Calculated properties

Task: estimate the r2SCAN molecular dynamics result for the recoil ejection of Hf from the surface of reconstructed bare monoclinic HfO2(001) with O then replaced by S at 11.4 per nm² (kick along the outward normal to the Hf atom, which has 2 Hf-O and 5 Hf-S bonds to the surface and lies 1.36 Å below the highest atom, 1.06 nm² cell at 0 K, one trajectory after a recoil of 21.3 eV, the departing fragment being the kicked atoms with any ligands that hung on them, less any that have broken away).
Answer: kinetic energy of the departing fragment along the surface normal at t = 89.97 fs 7.94 eV, kinetic energy of the departing fragment along the surface normal at t = 108.99 fs 5.77 eV, kinetic energy of the departing fragment along the surface normal at t = 129.56 fs 4.36 eV, kinetic energy of the departing fragment along the surface normal at t = 161.64 fs 0.68 eV, kinetic energy of the departing fragment along the surface normal at t = 260.75 fs 0.65 eV and kinetic energy of the departing fragment along the surface normal at t = 319.02 fs 1.47 eV